Computed values

With rev-vdW-DF2, we obtain for the reaction CHC(O)CCHCO* → CHC(O)CCHC* + O* on Ir(100) a transition-state C–O bond length for the bond being broken of 2.03 Å, a ν‡ (magnitude of the imaginary frequency, fixed slab) of 385 1/cm, a net Bader charge of the adsorbate at the transition state of -1.32 e and a ZPE correction to Ea,fwd of -0.03 eV.